DFT results

Within r2SCAN+rVV10, Ag2MnGaSe4 [I-4] is found to have an enthalpy of formation of -0.47 eV per atom.

Within r2SCAN meta-GGA, SrPd2As2 [I4/mmm] (temperature: 900, phases: crystal) is found to have a DFT-MD volume of the crystalline solid at 900 K of 20.97 A^3/atom.

Within r2SCAN meta-GGA, Ba3ZnRu2O9 [P63/mmc] is found to have an enthalpy of formation of -2.13 eV per atom.

InV2Cl6 [P2/m] was studied in HSE06 hybrid DFT, where its theoretical Eg^dir equals 1.48 eV.